According to PBEsol, Ti5Ru (P4/mmm) has an average DOS within approximately ±0.2 eV of the Fermi level of 1.363 states/eV per atom, a Hill-averaged shear modulus GH of 61.19 GPa, a Hill-averaged Young's modulus of 160.0 GPa, a stiffness matrix element C11 of 257.5 GPa, a stiffness matrix element C12 of 77.98 GPa and a stiffness matrix element C13 of 106.4 GPa.

At the MACE-MPA-0 (machine-learned potential) level, FeCu2Ga4 (I4/mmm) (-2% equibiaxial strain in (100)) shows a lowest Γ-point phonon frequency excluding acoustic modes (imaginary reported as negative) of 18.97 cm-1.

According to HSE06, Cu3C (P6322) has an average DOS within approximately ±0.2 eV of the Fermi level of 0.426 states/eV per atom, a stiffness matrix element C11 of 112.2 GPa, a stiffness matrix element C12 of 95.02 GPa, a stiffness matrix element C13 of 67.39 GPa, a stiffness matrix element C33 of 119.2 GPa and a stiffness matrix element C44 of -28.75 GPa.

At the HSE06 level, MgZnGe2As4 (I-4) shows a calculated electronic band gap of 1.17 eV.